First-principles data

We ran HSE06 on a neutral P_As center in B3PAsSb (Cm, No. 8) (vs. pure elements, 36 atoms/cell) (remark: doubtful: it includes the strain energy of another functional's geometry) and found that its formation enthalpy is -0.54 eV. When a Mo_Nb center in Nb3Cr3C (Fd-3m, No. 227) (1 out of 12) is calculated with PET-OMat-S (machine-learned potential), the energy of substitution is 0.30 eV. We ran HSE06 on the (11-20) facet of SrLaTeSe (R3m, No. 160) (6.6 Å thick) and found that its D(E) averaged from about 0.2 eV below to about 0.2 eV above EF is 0.316 states/eV per atom. We ran r2SCAN on a Sn_Al center in YAlN2 (P-4m2, No. 115) (1 out of 8) and found that its energy of substitution is 3.42 eV. When IrRhZnSn (F-43m) is calculated with HSEsol, the calculated Eg is 0.00 eV. We ran HSE06 on a neutral V_Fe center (site 2 of 4) in Fe13Si3 (Pm-3m, No. 221) (iron-rich, 32 atoms/cell) (remark: doubtful: it includes the strain energy of another functional's geometry) and found that its formation enthalpy is 1.68 eV. When the (110) facet of LaScAl2 (P4/mmm, No. 123) (5.0 Å thick) is calculated with r2SCAN, the surface energy γ is 1.05 J m⁻². When the (100) facet of Fe2Co2Al7 (C2/m, No. 12) (8.9 Å thick) is calculated with HSE03, the D(E) averaged from about 0.2 eV below to about 0.2 eV above EF is 0.204 states/eV per atom and the max. atomic spin moment ms is 3.266 μ_B.